Computed values

At the RPBE//r2SCAN+rVV10 level, the reaction O-In(acac)2* + H2O → O-In(OH)(acac)* + Hacac (co-reactant's ligand exchange; following O-H* + In(acac)3 → O-In(acac)2* + Hacac; the grafted In is bonded to one O and one OH of the surface) on (101) face of α-cristobalite (SiO₂) bearing 4.9 single silanols (≡Si–OH) per square nanometre (cell area 1.63 nm²) (remark: r2SCAN+rVV10 missed its lab check on barriers; a higher saddle may lie on the way; a lower path may exist) shows a reaction barrier with respect to the adsorbed initial state of 0.61 eV, an energy of the transition state with respect to the infinitely separated reactants of 0.29 eV and a reverse barrier from the adsorbed products of 0.05 eV.